Cd₃Zn₄O₇ (R3m)
functional: r2SCAN
remark: doubtful: the gap is so narrow that the bands may be inverted
electron effective mass: 0.09 electron masses

PbHg₂MgTe₄ (I4̄)
functional: LDA
volume: 35.3 Å³ per atom

TaNi3 (Pm-3n)
functional: r2SCAN+rVV10
density of states within about 0.2 eV of the Fermi level: 0.874 states/eV per atom

ordered Cs₀.₅Rb₁.₅Se (P4̄m2)
functional: PBEsol
remark: without LO-TO splitting
highest zone-center phonon: 107 cm⁻¹

GeZr2S3Se3 (P3m1)
functional: r2SCAN+rVV10
volume: 23.1 Å³ per atom

Y₂HfC₃ (I4/mmm)
functional: HSE06
formation energy: -0.25 eV per atom

LaYPt₂ (Amm2), +1.6% biaxial strain in the (001) plane, other dimensions held
functional: HSE06
lowest optical phonon at the zone centre (negative if imaginary): 62.08 cm⁻¹

ordered In₂STe₁.₅Se₀.₅ (P1), -1% biaxial strain in the (010) plane
functional: SCAN+rVV10
theoretical smallest direct gap: 1.297 eV

ordered SnSe₀.₅S₁.₅ (R3̄m), -2.4% biaxial strain in the (0001) plane
functional: MACE-MPA-0 (machine-learned potential)
volume: 23.9 Å³ per atom

Sc2Ti3Ir (R-3m)
functional: LDA
theoretical band gap: 0.00 eV

MgSrCu₂ (P6₃/mmc)
functional: PBEsol
remark: without LO-TO splitting
highest zone-center phonon: 305 cm⁻¹

Zr₂PdAu (Fm3̄m)
functional: PBEsol
volume: 18.8 Å³ per atom

LaCo2PbSi (I4mm)
functional: PET-OMat-S (machine-learned potential)
volume: 19.2 Å³ per atom

Lu₂Ru₃Pt (R3̄m)
functional: WC
density of states within about 0.2 eV of the Fermi level: 0.749 states/eV per atom

Ba₂LuAgO₄ (P4/mmm), on the lattice of Ba2ScAgO4
functional: HSE06
mean distance to the nearest neighbour: 2.209 Å
mean distance from the Lu site to its 6 nearest neighbours: 2.121 Å

ordered W₀.₅Mo₀.₅Si₂C₃ (P3m1)
functional: PBEsol
formation energy: 0.12 eV per atom